Simulation summary

According to transition-state theory on RPBE//r²SCAN+rVV10, the etch step (*Si)(*SiH)2Si• + XeF2(g) → (*Si)(*SiH)2SiF + XeF(g) (the dangling bond taking F from XeF2) on slab of Si(110) whose top-layer atoms are each capped with one H (1.25 nm² slab model) (remark: r2SCAN+rVV10 missed its lab check on barriers; a barrierless path may exist; semilocal DFT tends to lower or remove radicals' barriers) has a log10 of the rate of crossing the barrier in s⁻¹ (from the gas at 1 Torr, per free site, 250 °C) of 0.3 and a log10 of the rate of crossing the barrier in s⁻¹ (from the gas at 1 Torr, per free site, 600 °C) of 1.5.